First-principles data

r²SCAN with HSE06 band edges run on ferroelectric LiTaO3 (#161), lithium interstitial (remark: further charges may be stable) finished: number of unpaired electrons in the +1 charge state = 0.00, number of unpaired electrons in the 0 charge state = 1